Calculations on an unsupported 6-cation-layer (100) slab cleaved from ferroelectric o-ZrO₂ (Pca21) (polar axis along c, 1 O replaced by NH on each surface per 26 Å² cell) with r²SCAN+rVV10 (remark: not checked against measurements) yield a mean cation–O bond length for 4-coordinate O at the surface of 2.22 Å and an average Bader charge on surface O atoms bonded to 4 cations of -1.36 e.